Simulation summary

Compound	Symmetry	Case	Theory	Remark	Result
CaPd4O8	R-3m	-1.5% biaxial strain in the (0001) plane	BEEF-vdW	-	strain energy 4.145 meV per atom; mean in-plane normal stress in the tension-positive convention -3.084 GPa
Sc₂Sr₂O₅	P4/mmm	ε_biax = -2.25% in the (100) plane	DFT-r2SCAN	-	strain energy 5.591 meV per atom; mean in-plane normal stress in the tension-positive convention -3.145 GPa
C54 Al₂Ru	-	ε_biax = -1% in the (001) plane	DFT-PBEsol	-	strain energy 3.304 meV per atom; mean in-plane normal stress in the tension-positive convention -3.944 GPa
Sn₄AgAuPd₂	P-3m1	+1.5% uniaxial deformation along [0001], cell otherwise fixed	HSE12	doubtful	strain energy 2.274 meV per atom
Al₉NiRu₂Ta₄	P4mm	ε_biax = -3% in the (001) plane	SevenNet-l3i5 (machine-learned potential)	-	strain energy 14.28 meV per atom; mean in-plane normal stress in the tension-positive convention -5.172 GPa
wollastonite-type CaGeO₃	-	+2.4% biaxial strain parallel to (001), zero out-of-plane strain	DFT-r2SCAN	-	strain energy 9.760 meV per atom; mean in-plane normal stress in the tension-positive convention 4.660 GPa
Pt5Ag3	Amm2	-0.5% biaxial strain in the (001) plane	PET-OMat-S (machine-learned potential)	-	strain energy 0.589 meV per atom; mean in-plane normal stress in the tension-positive convention -1.169 GPa
Ga₄BPAs₄	Imm2	ε_biax = +1% in the (100) plane	PET-OMAD-S (machine-learned potential)	-	strain energy 1.989 meV per atom; mean in-plane normal stress in the tension-positive convention 1.596 GPa
Pt₈SeS₇	P1	+1.6% uniaxial deformation along [010], cell otherwise fixed	DFT-r2SCAN	-	strain energy 3.039 meV per atom; uniaxial normal stress (compression negative) 3.498 GPa
Mo₈Nb	I4/mmm	ε_biax = +0.5% in the (001) plane	MACE-MPA-0 (machine-learned potential)	-	strain energy 1.447 meV per atom; mean in-plane normal stress in the tension-positive convention 2.885 GPa
Pd₉CoFe₂	P4/mmm	[001]–[100] shear strain: +2.25%	SevenNet-l3i5 (machine-learned potential)	-	strain energy 2.351 meV per atom; shearing stress (τ) 2.266 GPa
Hf₂N₂Se	P6₃/mmc	ε_biax = -0.8% in the (0001) plane	PET-OMat-S (machine-learned potential)	-	strain energy 2.045 meV per atom; mean in-plane normal stress in the tension-positive convention -2.737 GPa
In₅Cu₂Ag	Cm	ε_biax = -1.6% in the (001) plane	DFT-PBEsol	-	strain energy 2.794 meV per atom; mean in-plane normal stress in the tension-positive convention -1.369 GPa
Al₅In₂P₆As	R3m	ε_biax = +0.75% in the (11-20) plane	PET-OMAD-S (machine-learned potential)	-	strain energy 1.097 meV per atom; mean in-plane normal stress in the tension-positive convention 1.072 GPa
Be₂SrNa₂F₈	R-3m	[11-20]–[1-100] shear strain: +1.2%	DFT-r2SCAN	-	strain energy -6.755 meV per atom; shearing stress (τ) 0.196 GPa
rhombohedral NbKO₃	-	[11-20]–[1-100] shear strain: +2.25%	DFT-PBEsol	-	strain energy 1.459 meV per atom; shearing stress (τ) 1.629 GPa
Al₂B₄As₃PSb₂	Cm	+3% uniaxial deformation along [010], cell otherwise fixed	DFT-PBEsol	-	strain energy 9.128 meV per atom; uniaxial normal stress (compression negative) 5.339 GPa
H₆SeSBr₂	R3m	+1% biaxial strain parallel to (0001), zero out-of-plane strain	rev-vdW-DF2	-	strain energy 0.330 meV per atom; mean in-plane normal stress in the tension-positive convention 0.503 GPa
C₈H₁₀N₂O₆	P1	uniaxial strain ε = +1.2% along [100]	rVV10	-	strain energy -0.023 meV per atom; uniaxial normal stress (compression negative) 0.191 GPa
Ba₂HgSbBi	Cmc2₁	ε_biax = +1.5% in the (001) plane	DFT-PBEsol	-	strain energy 2.619 meV per atom; mean in-plane normal stress in the tension-positive convention 0.770 GPa
PtSnTiTe₆	Cm	ε_biax = -3.6% in the (010) plane	rev-vdW-DF2	doubtful: two programs disagree under rev-vdW-DF2	strain energy 15.02 meV per atom
Nb₁₃CuO₃₃	C2/m	ε_biax = +3% in the (100) plane	DFT-r2SCAN	-	strain energy 21.77 meV per atom; mean in-plane normal stress in the tension-positive convention 7.783 GPa
NiPt₃Co₂Fe₆	Amm2	+2.25% biaxial strain parallel to (100), zero out-of-plane strain	SevenNet-l3i5 (machine-learned potential)	-	strain energy 15.08 meV per atom; mean in-plane normal stress in the tension-positive convention 8.063 GPa
B2 AlPd	-	uniaxial strain ε = -0.5% along [111]	EAM (force field)	-	strain energy 0.139 meV per atom; uniaxial normal stress (compression negative) -0.557 GPa